MnLaAs (space group P4/nmm) by HSE06+D3(BJ) (remark: doubtful) => lowest optical phonon at the zone centre (negative if imaginary) 86.41 cm⁻¹